Pd6 cluster adsorbed on the bare TiN(111) surface with Ti termination, most stable horizontal arrangement
functional: PBEsol
remark: the slab's magnetism may be an artefact
shortest Pd-Pd distance in the cluster: 2.79 Å
min. distance to a surface titanium atom: 2.51 Å
net Bader charge of the cluster: -4.41 e
Hirshfeld-partitioned net spin moment on the supported cluster: 0.0 μB
adhesion energy of the cluster to the support, without cluster relaxation energy (positive = attractive): 22.23 eV

3-atom palladium cluster supported on hydroxylated α-Al<sub>2</sub>O<sub>3</sub>(0001) bearing 15.3 bridging OH per square nanometre, lowest-energy 3D or upright configuration
functional: r2SCAN+rVV10
shortest Pd-Pd distance in the cluster: 2.44 Å
min. distance to a surface hydrogen atom: 2.17 Å
net Bader charge of the cluster: -0.04 e
Hirshfeld-partitioned net spin moment on the supported cluster: 0.1 μB
adhesion energy of the cluster to the support, without cluster relaxation energy (positive = attractive): 1.91 eV

Pd5 cluster adsorbed on monolayer MoS<sub>2</sub>, lowest-energy 3D or upright configuration
functional: r2SCAN+rVV10
shortest Pd-Pd distance in the cluster: 2.58 Å
min. distance to a surface sulfur atom: 2.24 Å
net Bader charge of the cluster: 0.48 e
Hirshfeld-partitioned net spin moment on the supported cluster: 0.0 μB
adhesion energy of the cluster to the support, without cluster relaxation energy (positive = attractive): 5.61 eV

supported Pd_4 cluster on Ru(0001) with a quarter-monolayer (2×2) adlayer of hcp-site O, most stable horizontal arrangement
functional: r2SCAN+rVV10
remark: the slab's magnetism may be an artefact
shortest Pd-Pd distance in the cluster: 2.68 Å
min. distance to a surface ruthenium atom: 2.56 Å
net Bader charge of the cluster: -0.23 e
Hirshfeld-partitioned net spin moment on the supported cluster: 0.0 μB
adhesion energy of the cluster to the support, without cluster relaxation energy (positive = attractive): 10.55 eV

Pd_5 on monolayer h-BN, lowest-energy 3D or upright configuration
functional: r2SCAN+rVV10
shortest Pd-Pd distance in the cluster: 2.54 Å
min. distance to a surface nitrogen atom: 2.33 Å
net Bader charge of the cluster: 0.08 e
Hirshfeld-partitioned net spin moment on the supported cluster: 2.0 μB
adhesion energy of the cluster to the support, without cluster relaxation energy (positive = attractive): 2.02 eV

cluster of 4 Pd atoms on Si(111) with each top Si atom bonded to one CH<sub>3</sub>, lowest-energy 3D or upright configuration
functional: r2SCAN+rVV10
shortest Pd-Pd distance in the cluster: 2.53 Å
min. distance to a surface hydrogen atom: 2.06 Å
net Bader charge of the cluster: -0.02 e
Hirshfeld-partitioned net spin moment on the supported cluster: 2.1 μB
adhesion energy of the cluster to the support, without cluster relaxation energy (positive = attractive): 1.27 eV

Pd_6 cluster adsorbed on Co(0001), lowest-energy 3D or upright configuration
functional: RPBE
shortest Pd-Pd distance in the cluster: 2.72 Å
min. distance to a surface cobalt atom: 2.52 Å
net Bader charge of the cluster: -0.95 e
Hirshfeld-partitioned net spin moment on the supported cluster: 1.6 μB
adhesion energy of the cluster to the support, without cluster relaxation energy (positive = attractive): 9.05 eV

Pd4 cluster adsorbed on the bare WC(0001) surface with W termination, most stable horizontal arrangement
functional: r2SCAN+rVV10
shortest Pd-Pd distance in the cluster: 2.87 Å
min. distance to a surface tungsten atom: 2.58 Å
net Bader charge of the cluster: -2.03 e
Hirshfeld-partitioned net spin moment on the supported cluster: 0.0 μB
adhesion energy of the cluster to the support, without cluster relaxation energy (positive = attractive): 15.64 eV

Pd_5 cluster adsorbed on W(110), lowest-energy 3D or upright configuration
functional: r2SCAN+rVV10
shortest Pd-Pd distance in the cluster: 2.60 Å
min. distance to a surface tungsten atom: 2.50 Å
net Bader charge of the cluster: -1.97 e
Hirshfeld-partitioned net spin moment on the supported cluster: 0.0 μB
adhesion energy of the cluster to the support, without cluster relaxation energy (positive = attractive): 14.54 eV

a 4-atom Pd cluster on bare θ-TaN(0001), ending in Ta, lowest flat-lying form
functional: PBEsol
shortest Pd-Pd distance in the cluster: 2.85 Å
min. distance to a surface tantalum atom: 2.57 Å
net Bader charge of the cluster: -2.63 e
Hirshfeld-partitioned net spin moment on the supported cluster: 0.0 μB
adhesion energy of the cluster to the support, without cluster relaxation energy (positive = attractive): 18.86 eV

palladium cluster (n = 4) on a bare GaN(10-10) substrate, lowest-energy 3D or upright configuration
functional: r2SCAN+rVV10
shortest Pd-Pd distance in the cluster: 2.49 Å
min. distance to a surface nitrogen atom: 2.15 Å
net Bader charge of the cluster: 0.03 e
Hirshfeld-partitioned net spin moment on the supported cluster: 1.8 μB
adhesion energy of the cluster to the support, without cluster relaxation energy (positive = attractive): 6.19 eV

Pd_3 cluster adsorbed on Ta(110), most stable horizontal arrangement
functional: r2SCAN+rVV10
shortest Pd-Pd distance in the cluster: 2.87 Å
min. distance to a surface tantalum atom: 2.56 Å
net Bader charge of the cluster: -2.17 e
Hirshfeld-partitioned net spin moment on the supported cluster: 0.0 μB
adhesion energy of the cluster to the support, without cluster relaxation energy (positive = attractive): 14.32 eV